Calculated properties

perovskite SrTiO3 with 1 Ba for Sr in 4 formula units, stress-free, space group Pmm2, pseudocubic axes a ≤ b ≤ c, single domain at 0 K and fixed strain
functional: LDA
remark: the same calculation in r2SCAN+rVV10 missed its lab check; a lower form of the perovskite cell exists; a very soft mode makes the permittivity uncertain along one axis; functionals disagree over twofold along one direction; the cell is polar, so this may be a frozen ferroelectric's response; its symmetry isn't settled; omits the quantum motion that keeps real SrTiO3 non-polar
lowest principal static dielectric constant: 234
principal static dielectric constant ε2 (ε1 ≤ ε2 ≤ ε3): 432
static dielectric constant εs (largest principal component): 2990

TiO₂/SnO₂ superlattice (rutile phase, (110) stacking), 1 and 1 cation planes in turn, stress-free, space group Pm, the ideal rutile cell's axes a ≤ b, single domain at 0 K and fixed strain
functional: r2SCAN+rVV10 with PBEsol's Born charges and ε∞
remark: this method missed its lab check; the cell is polar, so this may be a frozen ferroelectric's response; undoped rutile TiO2 comes out much too soft
lowest principal static dielectric constant: 20.0
principal static dielectric constant ε2 (ε1 ≤ ε2 ≤ ε3): 22.8
static dielectric constant εs (largest principal component): 109

perovskite SrZrO3, (111) film at -2% biaxial strain, space group P21/c, pseudocubic axes a ≤ b ≤ c, single domain at 0 K and fixed strain
functional: PBEsol
remark: not checked against measurements
lowest principal static dielectric constant: 29.6
principal static dielectric constant ε2 (ε1 ≤ ε2 ≤ ε3): 30.5
static dielectric constant εs (largest principal component): 36.2

rutile TiO2 with 2 Al for Ti and 2 F for O in 8 formula units, lowest arrangement found, stress-free, space group Cm, the ideal rutile cell's axes a ≤ b, single domain at 0 K and fixed strain
functional: LDA
remark: the same calculation in r2SCAN+rVV10 missed its lab check; undoped rutile TiO2 comes out much too soft
lowest principal static dielectric constant: 35.1
principal static dielectric constant ε2 (ε1 ≤ ε2 ≤ ε3): 52.5
static dielectric constant εs (largest principal component): 67.4

rutile-structured TiO₂, (110) film clamped to the lattice of WO2, space group Imma, the ideal rutile cell's axes a ≤ b, single domain at 0 K and fixed strain
functional: LDA
remark: the same calculation in r2SCAN+rVV10 missed its lab check; undoped rutile TiO2 comes out much too soft
lowest principal static dielectric constant: 31.0
principal static dielectric constant ε2 (ε1 ≤ ε2 ≤ ε3): 58.1
static dielectric constant εs (largest principal component): 83.6

TiO₂/ZrO₂ superlattice (rutile phase, (100) stacking), 2 and 2 cation planes in turn, stress-free, space group Pc, the ideal rutile cell's axes, single domain at 0 K and fixed strain
functional: PBEsol
remark: the same calculation in r2SCAN+rVV10 missed its lab check; the cell is polar, so this may be a frozen ferroelectric's response; undoped rutile TiO2 comes out much too soft
lowest principal static dielectric constant: 33.6
principal static dielectric constant ε2 (ε1 ≤ ε2 ≤ ε3): 45.1
static dielectric constant εs (largest principal component): 50.1

rutile-type TiO₂ with 1 Si substituted for Ti per 16 formula units, stress-free, space group Fmmm, the ideal rutile cell's axes a ≤ b, single domain at 0 K and fixed strain
functional: LDA
remark: the same calculation in r2SCAN+rVV10 missed its lab check; functionals disagree on whether it's polar; undoped rutile TiO2 comes out much too soft
lowest principal static dielectric constant: 121
principal static dielectric constant ε2 (ε1 ≤ ε2 ≤ ε3): 136
static dielectric constant εs (largest principal component): 279

TiO₂:Al (rutile, 2 Al_Ti + 1 V_O in 8 f.u.), lowest arrangement found, stress-free, space group Cm, the ideal rutile cell's axes a ≤ b, single domain at 0 K and fixed strain
functional: LDA
remark: the same calculation in r2SCAN+rVV10 missed its lab check; a lower form of the rutile cell exists; undoped rutile TiO2 comes out much too soft
lowest principal static dielectric constant: 27.8
principal static dielectric constant ε2 (ε1 ≤ ε2 ≤ ε3): 34.5
static dielectric constant εs (largest principal component): 67.5

Zr-alloyed SrTiO₃ perovskite with 4 Zr on the Ti sublattice per 8 formula units, one quasi-random cell, stress-free, space group Cc, pseudocubic axes a ≤ b ≤ c, single domain at 0 K and fixed strain
functional: PBEsol
remark: the same calculation in r2SCAN+rVV10 missed its lab check; the cell is polar, so this may be a frozen ferroelectric's response; omits the quantum motion that keeps real SrTiO3 non-polar
lowest principal static dielectric constant: 50.6
principal static dielectric constant ε2 (ε1 ≤ ε2 ≤ ε3): 57.9
static dielectric constant εs (largest principal component): 86.3

Hf-alloyed SrTiO₃ perovskite with 1 Hf on the Ti sublattice per 4 formula units, (110) film clamped to the lattice of SrRuO3, space group P1, pseudocubic axes a ≤ b, single domain at 0 K and fixed strain
functional: PBEsol
remark: the same calculation in r2SCAN+rVV10 missed its lab check; a very soft mode makes the permittivity uncertain normal to the film; for one orientation of the dopants; the cell is polar, so this may be a frozen ferroelectric's response; omits the quantum motion that keeps real SrTiO3 non-polar
lowest principal static dielectric constant: 71.2
principal static dielectric constant ε2 (ε1 ≤ ε2 ≤ ε3): 81.8
static dielectric constant εs (largest principal component): 125

SrTiO₃-based perovskite alloy with 1 Zn on the Ti sublattice and 2 La on the Sr sublattice per 8 formula units, lowest arrangement found, stress-free, space group P1, pseudocubic axes a ≤ b ≤ c, single domain at 0 K and fixed strain
functional: r2SCAN+rVV10 with PBEsol's Born charges and ε∞
remark: this method missed its lab check; the cell is polar, so this may be a frozen ferroelectric's response; omits the quantum motion that keeps real SrTiO3 non-polar
lowest principal static dielectric constant: 104
principal static dielectric constant ε2 (ε1 ≤ ε2 ≤ ε3): 136
static dielectric constant εs (largest principal component): 205

anatase cell of 8 TiO₂ units with 4 of its titanium atoms replaced by germanium, one quasi-random cell, stress-free, space group P2221, the ideal anatase cell's axes a ≤ b, single domain at 0 K and fixed strain
functional: PBEsol
remark: the same calculation in r2SCAN+rVV10 missed its lab check
lowest principal static dielectric constant: 14.7
principal static dielectric constant ε2 (ε1 ≤ ε2 ≤ ε3): 22.9
static dielectric constant εs (largest principal component): 25.0

TiO₂:Al (rutile, 2 Al_Ti + 1 V_O in 8 f.u.), lowest arrangement found, (101) film clamped to the lattice of RuO2, space group P1, the ideal rutile cell's axes, single domain at 0 K and fixed strain
functional: LDA
remark: the same calculation in r2SCAN+rVV10 missed its lab check; undoped rutile TiO2 comes out much too soft
lowest principal static dielectric constant: 27.7
principal static dielectric constant ε2 (ε1 ≤ ε2 ≤ ε3): 37.2
static dielectric constant εs (largest principal component): 66.6

rutile-type TiO₂ with 1 Sn substituted for Ti per 8 formula units, (110) film clamped to the lattice of RuO2, space group C2/m, the ideal rutile cell's axes a ≤ b, single domain at 0 K and fixed strain
functional: LDA
remark: the same calculation in r2SCAN+rVV10 missed its lab check; a very soft mode makes the permittivity uncertain normal to the film; functionals disagree on whether it's polar; undoped rutile TiO2 comes out much too soft
lowest principal static dielectric constant: 175
principal static dielectric constant ε2 (ε1 ≤ ε2 ≤ ε3): 182
static dielectric constant εs (largest principal component): 369

anatase-phase TiO₂ with 2 Bi substituted for Ti and 1 O atom removed in a cell of 8 formula units, lowest arrangement found, stress-free, space group P-1, the ideal anatase cell's axes a ≤ b, single domain at 0 K and fixed strain
functional: LDA
remark: the same calculation in r2SCAN+rVV10 missed its lab check; the anatase cell is probably only metastable
lowest principal static dielectric constant: 20.8
principal static dielectric constant ε2 (ε1 ≤ ε2 ≤ ε3): 27.1
static dielectric constant εs (largest principal component): 57.7

rutile-type TiO₂ with 1 Sn substituted for Ti per 8 formula units, (101) film clamped to the lattice of IrO2, space group P-1, the ideal rutile cell's axes, single domain at 0 K and fixed strain
functional: LDA
remark: the same calculation in r2SCAN+rVV10 missed its lab check; for one orientation of the dopants; undoped rutile TiO2 comes out much too soft
lowest principal static dielectric constant: 132
principal static dielectric constant ε2 (ε1 ≤ ε2 ≤ ε3): 144
static dielectric constant εs (largest principal component): 396

perovskite NaTaO3, stress-free, space group Pnma, pseudocubic axes a ≤ b ≤ c, single domain at 0 K and fixed strain
functional: r2SCAN+rVV10 with PBEsol's Born charges and ε∞
remark: this method missed its lab check; the soft mode is very sensitive to the pseudopotentials
lowest principal static dielectric constant: 113
principal static dielectric constant ε2 (ε1 ≤ ε2 ≤ ε3): 125
static dielectric constant εs (largest principal component): 144

TiO₂:La (rutile, 2 La_Ti + 1 V_O in 16 f.u.), lowest arrangement found, stress-free, space group P1, the ideal rutile cell's axes a ≤ b, single domain at 0 K and fixed strain
functional: LDA
remark: the same calculation in r2SCAN+rVV10 missed its lab check; the rutile cell is partly reconstructed; the rutile cell can't hold a distortion that may lower it; the cell is polar, so this may be a frozen ferroelectric's response; undoped rutile TiO2 comes out much too soft
lowest principal static dielectric constant: 49.8
principal static dielectric constant ε2 (ε1 ≤ ε2 ≤ ε3): 69.4
static dielectric constant εs (largest principal component): 100

rutile TiO2 with 1 Ge for Ti in 8 formula units, (110) film at -2% biaxial strain, space group C2/m, the ideal rutile cell's axes a ≤ b, single domain at 0 K and fixed strain
functional: r2SCAN+rVV10 with PBEsol's Born charges and ε∞
remark: this method missed its lab check; for one orientation of the dopants; undoped rutile TiO2 comes out much too soft
lowest principal static dielectric constant: 43.9
principal static dielectric constant ε2 (ε1 ≤ ε2 ≤ ε3): 60.2
static dielectric constant εs (largest principal component): 74.2

perovskite polymorph of SrTiO₃, (111) film at -1% biaxial strain, space group C2/c, pseudocubic axes a ≤ b ≤ c, single domain at 0 K and fixed strain
functional: r2SCAN+rVV10 with PBEsol's Born charges and ε∞
remark: this method missed its lab check; a very soft mode makes the permittivity uncertain normal to the film; functionals disagree over twofold along one direction; functionals disagree on whether it's polar; the soft mode is very sensitive to the pseudopotentials; its symmetry isn't settled; omits the quantum motion that keeps real SrTiO3 non-polar
lowest principal static dielectric constant: 447
principal static dielectric constant ε2 (ε1 ≤ ε2 ≤ ε3): 560
static dielectric constant εs (largest principal component): 1330

RP-type layered perovskite Ca₂ZrO₄, (001) film at 0% biaxial strain, space group Pbca, the ideal Ruddlesden-Popper cell's axes a ≤ b, single domain at 0 K and fixed strain
functional: PBEsol
remark: not checked against measurements
lowest principal static dielectric constant: 15.4
principal static dielectric constant ε2 (ε1 ≤ ε2 ≤ ε3): 24.9
static dielectric constant εs (largest principal component): 26.1

Zr-alloyed BaTiO₃ perovskite with 1 Zr on the Ti sublattice per 8 formula units, stress-free, space group R3m, pseudocubic axes a ≤ b ≤ c, single domain at 0 K and fixed strain
functional: LDA
remark: the same calculation in r2SCAN+rVV10 missed its lab check; the cell is polar, so this may be a frozen ferroelectric's response
lowest principal static dielectric constant: 39.4
principal static dielectric constant ε2 (ε1 ≤ ε2 ≤ ε3): 64.0
static dielectric constant εs (largest principal component): 64.0

rutile-type TiO₂ with 2 Sn substituted for Ti per 8 formula units, one quasi-random cell, stress-free, space group P1, the ideal rutile cell's axes a ≤ b, single domain at 0 K and fixed strain
functional: LDA
remark: the same calculation in r2SCAN+rVV10 missed its lab check; functionals disagree on how polar it is; the cell is polar, so this may be a frozen ferroelectric's response; undoped rutile TiO2 comes out much too soft
lowest principal static dielectric constant: 61.3
principal static dielectric constant ε2 (ε1 ≤ ε2 ≤ ε3): 157
static dielectric constant εs (largest principal component): 254

RP-type layered perovskite Sr₃Ti₂O₇, (001) film at +1% biaxial strain, space group I4/mmm, the ideal Ruddlesden-Popper cell's axes a ≤ b, single domain at 0 K and fixed strain
functional: r2SCAN+rVV10 with PBEsol's Born charges and ε∞
remark: this method missed its lab check; functionals disagree on whether it's polar
lowest principal static dielectric constant: 25.9
principal static dielectric constant ε2 (ε1 ≤ ε2 ≤ ε3): 890
static dielectric constant εs (largest principal component): 1030